First-principles data

compound & system & method & remark & result \\
\hline
amorphous Si3N4 with 4.3 NH2 and 4.3 NH per nm² & reaction N-[C6H12BO2]* + Ru(EtCp)2 → N-Ru(EtCp)* + [C6H12BO2]EtCp (Ru(EtCp)2 = bis(ethylcyclopentadienyl)ruthenium) at a full inhibitor layer of pinacolborane (bound by HBpin + H* → BC6H12O2* + H2; 1.7 per nm²), 1.16 nm² cell & HSE06-D3(BJ)//r²SCAN+rVV10 & not checked against measurements; from a constrained structure, not a true saddle; its edge-sharing tetrahedra may be unusually reactive; one patch of a glass that a learned potential made; the slab has a lower form & ΔE‡ relative to the separated reactants 5.70 eV; activation barrier relative to the adsorbed state 6.48 eV \\
a-Al$_2$O$_3$ with a surface OH coverage of 7.2 per nm² & reaction C7H5O2* + H* → PhCOOH at a full inhibitor layer of benzoic acid (bound by PhCOOH + OH* → C7H5O2* + H2O; 4.5 per nm²), 1.11 nm² cell & transition-state theory on r²SCAN+rVV10 & this method missed its lab check on layers' densities and losses; one patch of a glass that a learned potential made; the saddle may be that of another motion; the slab has a lower form & forward Arrhenius activation energy at 250 °C 1.22 eV; log₁₀(A$_f$/s⁻¹) at 250 °C 13.4; log10(k$_f$/s⁻¹) at 250 °C 1.7; log10 of the reverse rate constant in s⁻¹ at 250 °C 11.5 \\
aminated (001) facet of monoclinic HfO$_2$ with bridge sites occupied by NH$_2$ at 3.8 groups/nm² and OH at 3.8 groups/nm² & reaction N-H* + Ru(EtCp)2 → N-Ru(EtCp)* + EtCpH (Ru(EtCp)2 = bis(ethylcyclopentadienyl)ruthenium), 1.06 nm² cell, gas at 10 Pa & transition-state theory on HSE06-D3(BJ)//r²SCAN+rVV10 & r2SCAN+rVV10 missed its lab check on sticking probabilities; crowded by its periodic images; the slab has a lower form; with estimated vibrations & log₁₀ of the net reaction rate per surface site (s⁻¹) at 150 °C, side reactions ignored -17.2; log₁₀ of the net reaction rate per surface site (s⁻¹) at 250 °C, side reactions ignored -14.0; log₁₀ of the net reaction rate per surface site (s⁻¹) at 350 °C, side reactions ignored -11.9; log₁₀ of the net reaction rate per surface site (s⁻¹) at 450 °C, side reactions ignored -10.3 \\
bare TiN(100) & reaction Mo(CO)6 → Mo(CO)5* + CO* at a full inhibitor layer of 1-hexyne (bound by BuCCH → C6H9* + ½ H2; 5.6 per nm²), less one molecule per cell,, 1.78 nm² cell & optB88-vdW//r²SCAN+rVV10 & not checked against measurements; from a constrained structure, not a true saddle & ΔE‡ relative to the separated reactants 0.68 eV; activation barrier relative to the adsorbed state 1.47 eV; change in transition-state energy on inhibition, inhibited minus uninhibited, most favourable site on each surface 1.50 eV \\